{"formula": "Rb2NbO3F (100)", "sg": "I4mm", "case": "t_film = 4.0 Å", "xc": "HSE06", "CBM depth below vacuum [eV]": 0.83}
{"formula": "CsCNSe (010)", "sg": "Pnma", "case": "t_film = 9.5 Å", "xc": "PBEsol", "CBM depth below vacuum [eV]": 1.45}
{"formula": "SnZnO2 (001)", "sg": "P-1", "case": "t_film = 13.3 Å", "xc": "HLE16", "CBM depth below vacuum [eV]": 3.95}
{"formula": "BaV2F12", "sg": "P1", "case": "two-dimensional structure, 2L", "xc": "SG4", "CBM depth below vacuum [eV]": 6.62}
{"formula": "Cd3Hg2SeTe4", "sg": "Imm2", "case": "(100) surface, 6.8 Å film", "xc": "PBEsol+D3(BJ)", "CBM depth below vacuum [eV]": 3.86}
{"formula": "HfGeO4", "sg": "P-421m", "case": "(100) surface, 4.6 Å film", "xc": "rSCAN", "CBM depth below vacuum [eV]": 4.71}
{"formula": "AgZnPO4", "sg": "I-4", "case": "(100) surface, 12.8 Å film", "xc": "PBEsol", "CBM depth below vacuum [eV]": 5.02}
{"formula": "Pb3SSeTe (100)", "sg": "C2/m", "case": "t_film = 13.0 Å", "xc": "r2SCAN+rVV10", "CBM depth below vacuum [eV]": 3.71}
{"formula": "Ba2CN2I2 (010)", "sg": "C2/m", "case": "t_film = 4.7 Å", "xc": "PBEsol", "CBM depth below vacuum [eV]": 1.91}
{"formula": "MgSeO4", "sg": "I-4", "case": "(100) surface, 13.5 Å film", "xc": "r2SCAN", "CBM depth below vacuum [eV]": 4.64}
{"formula": "RbHgBr3 (001)", "sg": "C2/m", "case": "t_film = 10.2 Å", "xc": "PBEsol", "CBM depth below vacuum [eV]": 3.88}
{"formula": "ordered CdS0.2Te0.8 (010)", "sg": "Cm", "case": "t_film = 6.8 Å", "xc": "r2SCAN+D4", "CBM depth below vacuum [eV]": 3.68}